DFT results

* β-GaTe, nanosheet, 1-layer: GGA-PBE conduction band minimum below the vacuum level 3.52 eV